We ran r²SCAN+U on Ba1 Eu1 Fe2 O5 [P4/mmm, #123] and found that its avg. Bader vol. (Ba) is 21.5 Å3, its avg. Bader vol. (Eu) is 15.2 Å3, its avg. Bader vol. (Fe) is 9.2 Å3 and its avg. Bader vol. (O) is 12.6 Å3.
When Ag3 La2 [I4/mmm, #139] is calculated with r2SCAN, the ε_2^inter(0.5 eV) is 54, the ε_2^inter(0.75 eV) is 36, the ε_2^inter(1 eV) is 22, the ε_2^inter(1.25 eV) is 24, the ε_2^inter(1.5 eV) is 20 and the ε_2^inter(2 eV) is 16.
When Cd1 O8 Pu1 Te2 [C2/m, #12] is calculated with r²SCAN+rVV10, the in-plane effective electron mass m*_e,∥ is 5.5 mₑ, the DOS effective mass m_d* of the conduction band is 9.7 mₑ, the conduction-band effective DOS at 300 K is 7.5e+20 cm⁻³, the energy of the next same-spin conduction band above the lowest conduction band is 0.22 eV, the separation between the spin-up and spin-down conduction band minima is 0.41 eV and the hole effective mass is 7.3 mₑ.
When ZnNiF5 [C2/c] is calculated with r²SCAN+U (remark: elastically unstable), the elastic constant C11 is 165 GPa, the elastic constant C12 is 18.0 GPa, the elastic constant C13 is 52.6 GPa, the elastic constant C22 is 162 GPa, the elastic constant C23 is 62.0 GPa and the elastic constant C33 is 123 GPa.
When Cu1 In1 Mg1 Ti1 [P4mm, #99] is calculated with r2SCAN, the electron occupation of the 3d subshell per titanium atom is 3.0, the mean energy of the filled titanium 3d states measured from the Fermi level is -1.60 eV, the electron occupation of the 3d subshell per copper atom is 9.7, the mean energy of the filled copper 3d states measured from the Fermi level is -3.43 eV, the electron occupation of the 5s subshell per indium atom is 1.2 and the mean energy of the filled indium 5s states measured from the Fermi level is -6.06 eV.
When Cs2 Fe2 K4 O5 [C2/m, #12] is calculated with r²SCAN+U, the elastic constant C11 is 63.7 GPa, the elastic constant C12 is 26.1 GPa, the elastic constant C13 is 31.2 GPa, the elastic constant C22 is 50.1 GPa, the elastic constant C23 is 26.2 GPa and the elastic constant C33 is 55.7 GPa.
We ran r2SCAN on Sc3ZrSn2 [Cmmm] and found that its absolute local spin moment on Zr including SOC is 0.68 μB and its net spin moment with SOC is 2.15 μB per formula unit.
When Fe2 Pt1 [Fd-3m, #227] is calculated with r2SCAN, the computed E_g (with SOC) is 0.00 eV.
We ran r2SCAN on F15 Pr1 Zr3 [R3m, #160] and found that its DOS effective mass m_d* of the conduction band is 28 mₑ, its conduction-band effective DOS at 300 K is 3.6e+21 cm⁻³, its energy distance from the lowest conduction band to the next is 0.00 eV, its hole effective mass is 23 mₑ, its density of states effective mass of holes is 15 mₑ and its valence band effective density of states N_v at 300 K is 1.5e+21 cm⁻³.
We ran r2SCAN on Ba1 Bi2 Mo4 O16 [C2/c, #15] and found that its B_0 is 45 GPa.
We ran r²SCAN+SOC on Al1 B4 Na3 O9 [P2_1/m, #11] and found that its valence-band spin splitting is 0.00 meV, its VB spin-splitting coefficient α is 0.00 eV Å, its energy separation of the spin-split conduction bands is 0.00 meV and its coefficient α of the linear-in-k spin splitting in the conduction band is 0.00 eV Å.
When F6 Ge1 Na1 Tl1 [P312, #149] is calculated with r²SCAN shifted to the HSE06 gap, the direct absorption edge (α = 1 μm⁻¹) is 6.44 eV, the computed onset–gap separation (E_onset − E_gap) is 0.17 eV, the direct absorption edge (α = 10 μm⁻¹) is 6.64 eV, the direct contribution to the absorption coefficient at 589 nm is 0.00 per μm and the maximum theoretical PV efficiency for a 0.5-micrometer-thick absorber (direct absorption only) is 0.0 %.
We ran r²SCAN+U+rVV10 on Cl2 Cr1 Cs2 I2 [Cmce, #64] and found that its total magnetic moment per atom is 0.57 μ_B/atom.
When Al1 La1 Sn1 [I4_1md, #109] is calculated with r2SCAN, the wavelength of the dip in reflectivity is 550 nm and the R_min at the reflectivity dip is 42 %.
We ran r²SCAN+rVV10 shifted to the HSE06 gap on hexagonal K3Bi [P6_3cm, #185] and found that its long-wavelength index of refraction is 2.82, its ion-clamped dielectric constant is 7.93, its real refractive index (589 nm) is 2.99, its Δn(λ → ∞) is 0.156, its optical birefringence at 589 nm is 0.226 and its direct absorption edge (α = 1 μm⁻¹) is 0.62 eV.
We ran r²SCAN+U shifted to the HSE06 gap on H1 Mn2 O5 V1 [Pnma, #62] and found that its long-wavelength index of refraction is 2.08, its ion-clamped dielectric constant is 4.33, its real refractive index (589 nm) is 2.19, its Δn(λ → ∞) is 0.050, its optical birefringence at 589 nm is 0.056 and its Abbe number is 10.
We ran r2SCAN on Ga1 Ge1 Mn1 [I4/mmm, #139] and found that its DOS(E_F) is 0.53 per eV per atom.
We ran r2SCAN on RbB3N2H12 [P21/c] and found that its electron effective mass along b is 1.5 mₑ, its effective electron mass at 6° to the a direction is 1.5 mₑ and its electron effective mass along a direction 6° from the reciprocal axis c* is 4.4 mₑ.
When ScZr2Fe [Pnma] is calculated with r2SCAN, the principal EFG component V_zz at the Sc site is -1.91 ×10²¹ V/m², the η of the EFG at Sc is 0.14, the Sc quadrupolar coupling magnitude is 10.2 MHz, the highest nuclear quadrupole resonance frequency of scandium is 2.17 MHz, the principal EFG component V_zz at the Zr site is -6.67 ×10²¹ V/m² and the η of the EFG at Zr is 0.58.
We ran r²SCAN+rVV10 on Co1 Ga1 La2 Sb1 [P4/mmm, #123] and found that its La 5d partial density of states at the Fermi level per eV per La atom is 0.48, its La 4f partial density of states at the Fermi level per eV per La atom is 0.059, its Co 3d partial density of states at the Fermi level per eV per Co atom is 0.25, its Ga 4s partial density of states at the Fermi level per eV per Ga atom is 0.010, its Ga 4p partial density of states at the Fermi level per eV per Ga atom is 0.35 and its Sb 5s partial density of states at the Fermi level per eV per Sb atom is 0.009.
When Cl8 Na6 Sr1 [Fm-3m, #225] is calculated with r²SCAN+rVV10, the E above hull is 44 meV per atom, the cohesive energy of the solid is 3.54 eV per atom and the mass density is 2.36 g/cm^3.
When Gd1 H3 O12 S3 [P6_3, #173] is calculated with r2SCAN, the total magnetic moment per atom is 0.37 μ_B/atom.
When Ca4 In1 Si3 [Pmm2, #25] is calculated with r2SCAN, the DOS(E_F) is 0.18 per eV per atom.
When As1 Ca1 H1 O4 [P2/c, #13] is calculated with r2SCAN, the electron occupation of the 1s subshell per hydrogen atom is 0.4, the normalized first moment of the occupied H 1s projected density of states about the VBM is -6.65 eV, the electron occupation of the 4s subshell per arsenic atom is 0.5, the normalized first moment of the occupied As 4s projected density of states about the VBM is -8.43 eV, the electron occupation of the 4p subshell per arsenic atom is 1.2 and the normalized first moment of the occupied As 4p projected density of states about the VBM is -4.62 eV.